Pd2Si (P-62m), Mg impurity, rich limits set by the pure elements or spontaneous vacancies, ignoring other compounds by r2SCAN (remark: this method missed its lab check; this route is in doubt) => equilibrium activation energy for diffusion by the Pd vacancy mechanism, relative to its most stable site (Pd-rich limit) 4.66 eV, activation energy for Pd-vacancy-mediated diffusion at equilibrium under Si-rich conditions, referenced to the most stable site 1.68 eV